Simulation summary

- monoclinic Sc2Se3 (scandium(III) selenide) (space group C2/m, No. 12), scandium-site cobalt (Co_Sc), site 4g at 0 0.33 0: r²SCAN with HSE06 band edges unpaired electrons (charge 0) 0.00, unpaired electrons (charge -1) 3, unpaired electrons (charge -2) 2
- tetragonal K2FeP2O7 (space group P-42_1m, No. 113), (001) surface, top layer 2 K, then 2 O: r²SCAN+U moment within spheres of topmost atoms (Fe) 3.37 μB